DFT results

Task: estimate the HSE06 ΔSCF result for an O atom (bonded to 3 Hf at 2.06 to 2.12 Å; 1.5 Å from the defect's centre; 5.9 Å into the amorphous HfO2 from the interface) at interstitial H (charge +1; 4.7 Å into the amorphous HfO2 from the interface) in a stack of amorphous HfO₂ film on amorphous Al₂O₃ (remark: atoms' shifts narrowly missed their lab check; one small model of the interface).
Answer: O 1s CLS vs. mean BE inside defect-free a-HfO₂ 0.31 eV

Task: estimate the LAK ΔSCF on r2SCAN geometries result for an O atom (neighbours Zn at 1.99 Å (which has 4 O), In at 2.10 Å (5 O), In at 2.15 Å (5 O)) in amorphous In-Zn oxide (In:Zn = 2:1) (defect-free, quenched sample 1) (remark: not checked against measurements; a learned potential made the glass).
Answer: EB(O 1s) − ⟨EB(O 1s, defect-free film)⟩ -0.02 eV

Task: estimate the PBEsol ΔSCF on HSE06 geometries result for an O atom (bonded to 2 Si at 1.67 to 1.68 Å with an angle of 142°; 2.9 Å from the defect's centre; 2.0 Å into the Si from the interface) at a regular Si-Si bond with added 2 H (charge 0; 1.3 Å into the Si from the interface) in a stack of SiO₂/Si(001) stack (structure 2) (remark: atoms' shifts narrowly missed their lab check; one small model of the interface; atoms move off their sites; the named bond stays whole, and another breaks; includes this model's interface dipole).
Answer: O 1s CLS vs. mean BE inside defect-free a-SiO₂ -1.50 eV, oxygen 1s chemical shift excluding final-state screening, referred to the average photoemission line inside the amorphous SiO₂ film without the defect 0.16 eV and ΔBE(O 1s), final-state component, w.r.t. avg. BE inside defect-free a-SiO₂ -1.66 eV

Q: What does HSE06 ΔSCF on r2SCAN geometries give for an O atom (neighbours Ga at 1.83 Å (which has 4 O), Ga at 1.92 Å (3 O), In at 2.18 Å (6 O); 3.03 Å from the defect) at an O vacancy holding one H (charge -1; as H on metal; the missing O was bonded to 2 Ga and 1 Zn; nearest metals Ga at 1.6 Å, Zn at 1.6 Å, Ga at 1.9 Å, Zn at 3.6 Å and Ga at 3.8 Å) in non-crystalline InGaZnO₄ (remark: not checked against measurements; a learned potential made the glass; metals trap two of the electrons, and in HSE06 such forms are almost never as stable as charge +1; includes a lasting rearrangement of the glass; without the cell's charged background, about 0.2 eV higher per unit of positive charge)?
A: The EB(O 1s) − ⟨EB(O 1s, defect-free film)⟩ is -0.15 eV.

Q: What does HSE06 ΔSCF give for an O atom (bonded to 3 Al at 1.80 to 1.82 Å; 5.7 Å into the amorphous Al2O3 from the interface) in a stack of amorphous Al₂O₃ on the (-201) surface of β-Ga₂O₃ (remark: atoms' shifts narrowly missed their lab check; one small model of the interface; the glass has partly ordered; includes this model's interface dipole)?
A: The O 1s core-level shift (CLS) referenced to the mean binding energy within the β-phase Ga₂O₃ is 0.65 eV.

Q: What does LAK ΔSCF on r2SCAN geometries give for an O atom (neighbours In at 2.04 Å (which has 5 O), In at 2.08 Å (5 O), In at 2.11 Å (5 O); 2.85 Å from the defect) at an O vacancy holding one H (charge -1; as H on metal; the missing O was bonded to 2 In and 1 Zn; nearest metals In at 1.6 Å, In at 2.1 Å, In at 2.2 Å, Zn at 2.6 Å and Zn at 3.1 Å) in amorphous mixed oxide of indium, gallium and zinc in the atomic proportions 3:1:1 (remark: not checked against measurements; a learned potential made the glass; it may ionize in a larger cell; metals trap two of the electrons, and in HSE06 such forms are almost never as stable as charge +1; without the cell's charged background, about 0.2 eV higher per unit of positive charge)?
A: The EB(O 1s) − ⟨EB(O 1s, defect-free film)⟩ is -0.24 eV.

Task: estimate the PBEsol ΔSCF on r2SCAN geometries result for a gallium–oxygen divacancy in monoclinic gallium oxide (charge -1, on the Ga site with 4 O at 1.84 to 1.87 Å, the Ga site with 4 O at 1.84 to 1.87 Å, the O site with 3 Ga at 1.84 to 1.94 Å and the Ga site with 4 O at 1.84 to 1.87 Å, atom: O with 3 Ga at 1.89 to 1.94 Å, 2.0 Å from the defect) (remark: such values missed their lab check).
Answer: oxygen 1s core-electron binding energy minus its value at the same site in the defect-free lattice -1.56 eV and O 1s binding energy minus its site-averaged value in the defect-free lattice -1.45 eV

Q: What does PBEsol ΔSCF on r2SCAN geometries give for H at an interstitial site complexed with an O interstitial in quartz (silica) (P3₂21) (charge +1, atom: O with 1 O at 1.46 Å and 2 Si at 1.75 to 1.76 Å, bonded to the defect's own O) (remark: such values missed their lab check; less sure, as charge may have moved towards the hole)?
A: The O 1s core-level shift relative to the perfect crystal is 3.87 eV.